DFT results

When the etch step (*O)3SnF + HCl(g) → (*O)2SnClF···*OH (HCl adding across the Sn-O back bond; Sn in place of the reacting Si atom) on single-silanol-terminated (101) surface of α-cristobalite SiO2 with a hydroxyl density of 4.9 nm⁻² (1.63 nm² surface cell) is calculated with r2SCAN+rVV10, the length of the newly formed Sn–Cl bond in the product is 2.33 Å and the length of the newly formed O–H bond in the product is 0.97 Å.